At the PBE level, Al$_6$PAs$_2$Sb$_3$ in P3m1 (remark: doubtful) shows a CBM effective mass of 0.24 m_e. According to r2SCAN+rVV10, GeSn$_3$S$_3$Se$_5$ in P3m1 has a CBM effective mass of 0.49 m_e. At the GLLB-SC level, Sc$_2$InGaO$_6$ in R3 shows a CBM effective mass of 0.50 m_e. At the PBE level, GaAlB$_2$N$_4$ in P3m1 shows a CBM effective mass of 0.73 m_e. At the PBEsol level, BaSrTi$_2$O$_6$ in P4mm (-0.8% axial strain in the [110] direction) shows a CBM effective mass of 0.57 m_e. At the PBE level, Cd2SSe in Cm (+3% shear strain between [100] and [010]) shows a CBM effective mass of 0.08 m_e. According to PBE+D3, GaAl6N7 in R3m (at 10 GPa) has a CBM effective mass of 0.38 m_e. According to PBEsol, CdMgSTe in R3m has a CBM effective mass of 0.14 m_e. According to rev-vdW-DF2, SnSi$_2$O$_6$ in C2 has a CBM effective mass of 0.55 m_e. At the r2SCAN level, Zr$_3$HfO$_8$ in Pmmm shows a CBM effective mass of 0.89 m_e. According to r2SCAN, Al4AsSb3 in R3m (+3% biaxial strain in the (0001) plane) has a CBM effective mass of 0.12 m_e. According to r2SCAN+D3(BJ), TiSn$_2$S$_4$Se$_2$ in P3m1 has a CBM effective mass of 0.88 m_e. According to PBE, Ge2SiN4 in Cc has a CBM effective mass of 0.30 m_e. At the PBE level, CdInAlO$_4$ in R3m (-2% axial strain in the [0001] direction) (remark: doubtful: the differences between the cells may be largely numerical noise or rounding) shows a CBM effective mass of 0.22 m_e. According to PBE, an isolated sheet of Zr$_2$S$_2$SeTe (remark: doubtful: the gap is so narrow that the bands may be inverted) has a CBM effective mass of 0.46 m_e. According to PBEsol+D3(BJ), Ga$_2$AlAs$_3$ in P6$_3$mc has a CBM effective mass of 0.06 m_e. At the PBEsol level, MgZnSi$_2$N$_4$ in Pc (-1.2% axial strain in the [010] direction) shows a CBM effective mass of 0.34 m_e. According to SCAN, α-CuGaO$_2$ has a CBM effective mass of 0.48 m_e. At the PBEsol level, SrCaSn$_2$O$_6$ in P4/mmm (cell parameters taken from SrPbSn$_2$O$_6$) shows a CBM effective mass of 0.19 m_e. At the PBEsol level, Cu$_2$HgSiS$_4$ in I$\bar{4}$ shows a CBM effective mass of 0.12 m_e. At the PBE level, Sc2YAl2N5 in R-3m shows a CBM effective mass of 0.31 m_e. According to PBE, Ba$_3$SnTi$_2$O$_9$ in P4/mmm has a CBM effective mass of 0.67 m_e. According to PBE, Cs4HFBr2 in Cmmm, No. 65 (biaxial ε_∥ = -3.6%, (010) plane) has a CBM effective mass of 0.73 m_e. At the PBEsol level, TaSbO5 in Pm shows a CBM effective mass of 0.48 m_e. According to LDA, PbSi$_5$N$_8$ in Pm has a CBM effective mass of 0.56 m_e. According to LDA, Lu$_2$GaAlO$_6$ in R3 has a CBM effective mass of 0.39 m_e. According to r2SCAN, TaVO$_5$ in Pmm2 has a CBM effective mass of 2.23 m_e. At the PBEsol level, GaAl$_4$P$_5$ in R3m (+1% isotropic strain within the (0001) plane) shows a CBM effective mass of 0.33 m_e. At the PBEsol level, Na$_3$AgO$_3$ in P4$_2$/mnm (remark: doubtful) shows a CBM effective mass of 2.53 m_e. According to PBE, Ti3Pt3Ge2Si in I-4m2 (+4.5% biaxial strain in the (001) plane, other dimensions held) (remark: doubtful) has a CBM effective mass of 0.56 m_e. At the BLYP level, tetragonal SrZrO$_3$ (-1.6% axial strain in the [001] direction) shows a CBM effective mass of 0.68 m_e. According to PBE, an isolated sheet of W$_2$Se$_3$Te (+0.75% in-plane uniaxial strain perpendicular to the shortest lattice vector) (remark: doubtful: the k-points may have missed a band edge, or a crossing of bands) has a CBM effective mass of 0.39 m_e.